{"compound": "TaMnPt2", "space_group": "P4/mmm", "method": "r2SCAN", "mean interband ε2 from 800 to 2500 nm": 22}
{"compound": "MnNiIr2", "space_group": "I4/mmm", "method": "r2SCAN", "mean interband ε2 from 800 to 2500 nm": 75}
{"compound": "Sc2Pd3Cu3", "space_group": "Pmmm", "method": "r2SCAN", "mean interband ε2 from 800 to 2500 nm": 28}
{"compound": "ScFe2Si2", "space_group": "I4/mmm", "method": "r2SCAN", "mean interband ε2 from 800 to 2500 nm": 29}
{"compound": "TiFeZn", "space_group": "I4mm", "method": "r2SCAN", "mean interband ε2 from 800 to 2500 nm": 25}
{"compound": "Y8GeSi3Te4", "space_group": "R-3m", "method": "r²SCAN+rVV10", "mean interband ε2 from 800 to 2500 nm": 13}
{"compound": "LaYGe2", "space_group": "Amm2", "method": "r2SCAN", "mean interband ε2 from 800 to 2500 nm": 20}
{"compound": "Sc4NiCu2Al", "space_group": "R-3m", "method": "r2SCAN", "mean interband ε2 from 800 to 2500 nm": 25}
{"compound": "CaAuGa2Al", "space_group": "Imm2", "method": "r2SCAN", "mean interband ε2 from 800 to 2500 nm": 15}
{"compound": "La3Pt4Ge4", "space_group": "Immm", "method": "r2SCAN", "mean interband ε2 from 800 to 2500 nm": 27}
{"compound": "Ru2HfAl", "space_group": "P4/mmm", "method": "r2SCAN", "mean interband ε2 from 800 to 2500 nm": 10}
{"compound": "Y2Ru2Ge", "space_group": "C2/c", "method": "r2SCAN", "mean interband ε2 from 800 to 2500 nm": 36}